Density: theory against experiment

### Nowotny–Juza LiZnN
| source | value | notes |
|---|---|---|
| DFT (PBEsol) | 4.997 g/cm³ | calculated |
| r2SCAN+rVV10 | 5.03 g/cm³ | calculated |
| DFT (PBE) | 4.797 g/cm³ | calculated |
| HSE06 hybrid DFT | 4.97 g/cm³ | calculated |
| DFT-LDA | 5.199 g/cm³ | calculated |
| rev-vdW-DF2 | 4.9 g/cm³ | calculated |
| r2SCANh | 5.02 g/cm³ | calculated |
| r2SCAN meta-GGA | 4.98 g/cm³ | calculated |
| lab | 4.61 g/cm³ | antifluorite type |

### AlPO4 (C2221)
| source | value | notes |
|---|---|---|
| r2SCAN+D4 | 2.43 g/cm³ | calculated |
| r2SCAN+rVV10 | 2.46 g/cm³ | calculated |
| lab | 2.28 g/cm³ | orthorhombic (pseudotetragonal), calculated from X-ray cell |

### hcp Ho (P63/mmc)
| source | value | notes |
|---|---|---|
| r2SCAN meta-GGA | 8.62 g/cm³ | calculated |
| lab | 8.8 g/cm³ | 298 K |

### CeAl4 (I4/mmm)
| source | value | notes |
|---|---|---|
| r2SCAN meta-GGA | 4 g/cm³ | calculated |
| DFT (PBEsol) | 4.151 g/cm³ | calculated |
| lab | 4.253 g/cm³ | tetragonal, X-ray density |

### Zr2InN (P63/mmc)
| source | value | notes |
|---|---|---|
| DFT-LDA | 7.76 g/cm³ | calculated |
| r2SCAN meta-GGA | 7.4 g/cm³ | calculated |
| DFT (PBE) | 7.33 g/cm³ | calculated |
| r2SCAN+rVV10 | 7.46 g/cm³ | calculated |
| DFT (PBEsol) | 7.58 g/cm³ | calculated |
| lab | 7.53 g/cm³ | hexagonal, X-ray density |

### emplectite (BiCuS2)
| source | value | notes |
|---|---|---|
| DFT (PBEsol) | 6.595 g/cm³ | calculated |
| r2SCAN+rVV10 | 6.48 g/cm³ | calculated |
| DFT (PBE) | 6.2 g/cm³ | calculated |
| r2SCANh | 6.36 g/cm³ | calculated |
| rev-vdW-DF2 | 6.35 g/cm³ | calculated |
| PBE+D3(BJ) | 6.516 g/cm³ | calculated |
| r2SCAN meta-GGA | 6.35 g/cm³ | calculated |
| r2SCAN+D4 | 6.46 g/cm³ | calculated |
| lab | 6.393 g/cm³ | emplectite, calculated from cell, X-ray |
| lab | 6.38 g/cm³ | emplectite, 298 K |

### CdCl2-type CdBr2 (R-3m)
| source | value | notes |
|---|---|---|
| rev-vdW-DF2 | 5.172 g/cm³ | calculated |
| vdW-DF3-opt2 | 5.24 g/cm³ | calculated |
| r2SCAN+D4 | 5.14 g/cm³ | calculated |
| r2SCAN+D3(BJ) | 5.208 g/cm³ | calculated |
| PBE+D3(BJ) | 5.187 g/cm³ | calculated |
| HSE06+D3 | 5.3 g/cm³ | calculated |
| r2SCAN+rVV10 | 5.24 g/cm³ | calculated |
| lab | 5192 kg/m³, or 5.192 g/cm³ | 298 K |
| lab | 5.19 g/cm³ | 298 K |
| lab | 5.2 g/cm³ | 298 K |

### tetragonal LiNH2
| source | value | notes |
|---|---|---|
| r2SCAN+D4 | 1.24 g/cm³ | calculated |
| r2SCAN meta-GGA | 1.22 g/cm³ | calculated |
| HSE06 hybrid DFT | 1.2 g/cm³ | calculated |
| DFT (PBE) | 1.16 g/cm³ | calculated |
| r2SCAN+rVV10 | 1.24 g/cm³ | calculated |
| DFT (PBEsol) | 1.246 g/cm³ | calculated |
| lab | 1.18 g/cm³ | 298 K |

### cementite-type Pd3Si
| source | value | notes |
|---|---|---|
| r2SCAN meta-GGA | 9.94 g/cm³ | calculated |
| DFT (PBE) | 9.71 g/cm³ | calculated |
| revTPSS | 10.18 g/cm³ | calculated |
| DFT (PBEsol) | 10.16 g/cm³ | calculated |
| lab | 10.12 g/cm³ | cementite (D011), calculated from X-ray cell |
| lab | 10.118 g/cm³ | X-ray |

### Pd7Se4 (P21212)
| source | value | notes |
|---|---|---|
| HSE06 hybrid DFT | 9.21 g/cm³ | calculated |
| r2SCAN+rVV10 | 9.27 g/cm³ | calculated |
| r2SCAN meta-GGA | 9.12 g/cm³ | calculated |
| lab | 9.39 g/cm³ | annealed at 405 C |

### AlSb (F-43m)
| source | value | notes |
|---|---|---|
| r2SCANh | 4.22 g/cm³ | calculated |
| DFT (PBEsol) | 4.228 g/cm³ | calculated |
| r2SCAN meta-GGA | 4.19 g/cm³ | calculated |
| DFT (PBE) | 4.096 g/cm³ | calculated |
| HSE06+D3 | 4.38 g/cm³ | calculated |
| HSE06 hybrid DFT | 4.2 g/cm³ | calculated |
| r2SCAN+D4 | 4.23 g/cm³ | calculated |
| DFT-LDA | 4.29 g/cm³ | calculated |
| lab | 4218 kg/m³, or 4.218 g/cm³ | 298 K |

### 1T'-TaTe2
| source | value | notes |
|---|---|---|
| PBE+D3(BJ) | 9.572 g/cm³ | calculated |
| r2SCAN meta-GGA | 8.47 g/cm³ | calculated |
| vdW-DF3-opt2 | 9.22 g/cm³ | calculated |
| rev-vdW-DF2 | 9.15 g/cm³ | calculated |
| DFT (PBEsol) | 9.533 g/cm³ | calculated |
| DFT (PBE) | 8.63 g/cm³ | calculated |
| vdW-DF-cx | 9.41 g/cm³ | calculated |
| r2SCAN+rVV10 | 9.04 g/cm³ | calculated |
| lab | 9.4 g/cm³ | monoclinic, 298 K |